Computed values

## LiAg$_{3}$TiTe$_{4}$ in P$\bar{4}$3m, #215
HSE06 results
calculated band gap: 1.69 eV

## cesium titanium trichloride in Imm2, #44
r2SCAN+rVV10 results
calculated band gap: 0.36 eV

## Gd3TlC in Pm-3m
r2SCAN results
calculated band gap: 0.00 eV

## Cs2Ba3GeCl4 in Cmmm
HSEsol results
calculated band gap: 0.00 eV

## cesium stannate in Cmcm, #63, start: r²SCAN
GW (G0W0 from r2SCAN) results
calculated band gap: 4.90 eV

## ordered ZrI$_{0.5}$Br$_{0.5}$Cl in Pm, #6
HSE06 results
calculated band gap: 1.17 eV

## Ac$_{2}$CoVO$_{6}$ in C2/m, #12
r2SCAN results
calculated band gap: 0.61 eV

## Mg$_{2}$TaN$_{3}$ in C2/m, #12
DD-r2SCANH with spin-orbit coupling results
calculated band gap: 2.39 eV

## Cd3TeO6 in P21/c
HSE06 results
calculated band gap: 2.44 eV

## MgCN2 in R-3m
r2SCAN results
calculated band gap: 4.29 eV

## NbO$_{2}$I in Pnma, #62
DD-r2SCANH with spin-orbit coupling results
calculated band gap: 2.17 eV

## LiBr3 in C2/m
evGW0 results
calculated band gap: 3.58 eV

## copper(I) chloride in Cmme, #67
HSE06 results
calculated band gap: 3.64 eV
measured: CuCl (F-43m): band gap 3.4 eV (direct)

## LaMg$_{2}$FeNi$_{8}$ in R$\bar{3}$m, #166
r2SCAN results
calculated band gap: 0.00 eV

## lead tin fluoride in P4/mmm, #123
HSE06 results
calculated band gap: 4.39 eV
measured: PbSnF4 (fluorite, Fm-3m): band gap 3.5 eV (quenched to room temperature)

## alpha-boron oxide
DD-r2SCANH results
calculated band gap: 11.06 eV
measured: band gap 9.0 eV (α, hexagonal)